gas-phase ion-pair formation e⁻ + Co(vtms)(CO)2(NO) → Co(CO)2(NO)⁻ + SiMe3(vinyl)⁺ + e⁻, vtms: vinyltrimethylsilane | B2GP-PLYP-D3(BJ)//ωB97X-D3(BJ) (remark: not checked against measurements) | thermochemical threshold energy at 0 K 8.85 eV
the gas-phase ion-pair formation e⁻ + Co(vtms)(CO)2(NO) → Co(vtms)(CO)2⁺ + NO⁻ + e⁻, vtms: vinyltrimethylsilane | r²SCAN-D4//ωB97X-D3(BJ) (remark: not checked against measurements) | thermochemical threshold energy at 0 K 8.92 eV
gas-phase dissociative electron attachment e⁻ + Ti(NHMe)(NMe2)3 → Ti(NMe2)3⁻ + NHMe | r²SCAN-D4//ωB97X-D3(BJ) (remark: not checked against measurements; a ground state's spin is unsure) | thermochemical threshold energy at 0 K 3.53 eV
gas-phase dissociative ionization e⁻ + Ni(MeCp)H → NiH + MeCp⁺ + 2 e⁻ | CCSD(T)//ωB97X-D3(BJ) (remark: not checked against measurements; a ground state's spin is unsure) | thermochemical threshold energy at 0 K 11.20 eV